First-principles data

Ti3PtAu2 (P4/mmm)
functional: r2SCAN+SOC
magnetic moment: 0.5 μB per atom

ScLu3Ge4 (Cm), biaxially strained by +2% in the (010) plane, cell otherwise fixed
functional: rev-vdW-DF2
theoretical band gap: 0.0 eV

VS2 (Pa-3)
functional: DFT-r2SCAN
largest spin moment on one atom: 2.346 μB

BiP (C2/m), at 0.5 GPa
functional: MACE-MPA-0 (machine-learned potential)
volume: 30 Å³ per atom

MoZrTi2S8 (P2/m)
functional: mBEEF
remark: doubtful: it includes the strain energy of another functional's geometry
formation energy: -1.2 eV per atom

CaAuIn3 (I4mm)
functional: LAK
density of states within about 0.2 eV of the Fermi level: 0.295 states/eV per atom

Rh2SiAs (Pmc21)
functional: MACE-MPA-0 (machine-learned potential)
formation energy: -0.6 eV per atom

Au9CuAg2 (C2/m)
functional: DFT-PBEsol
remark: without LO-TO splitting
highest zone-center phonon: 166 cm⁻¹

MgCd2Zn2O5 (P1), -1% biaxial strain in the (001) plane
functional: DFT-r2SCAN
electron effective mass: 0.18 electron masses

Hf6N6TeS2 (P-31m)
functional: DFT-r2SCAN
elastic constant C33: 275.6 GPa
elastic constant C44: 94.02 GPa
Poisson's ratio (Hill average): 0.283
longitudinal speed of sound in a polycrystal: 5.306 km/s
transverse speed of sound in a polycrystal: 2.917 km/s
elastic Debye temperature: 392.4 K

WPbS2Se2 (C2/m)
functional: DFT-HSE06
theoretical band gap: 0.0 eV

Ti2CaSrO6 (I-42m)
functional: MACE-MPA-0 (machine-learned potential)
volume: 12 Å³ per atom